DFT results

According to r2SCAN+D3(BJ)-ATM, a (100)-oriented ZnBeGe$_{2}$As$_{4}$ surface (I-4) (11.0 Å thick layer) has a surface energy of 1.20 J/m2.